Q: What does r2SCAN molecular dynamics give for a PKA on the O sublattice of hafnium(IV) oxide (monoclinic baddeleyite structure, axes a < b < c, β = 99°, bonded to 4 Hf, 192-atom cell at 0 K, kicked about 3° off the line of one of its bonds, towards that neighbour, 3° from pointing at a bonded neighbour, 53° from the c axis, on a line that passes 0.1 Å from the Hf atom 2.1 Å ahead)?
A: The greatest kinetic energy of any other atom (after a recoil of 11.9 eV) is 2.3 eV, the greatest kinetic energy of any other atom (after a recoil of 17.2 eV) is 3.7 eV, the greatest kinetic energy of any other atom (after a recoil of 20.6 eV) is 4.6 eV, the greatest kinetic energy of any other atom (after a recoil of 24.8 eV) is 5.8 eV and the greatest kinetic energy of any other atom (after a recoil of 29.7 eV) is 7.1 eV.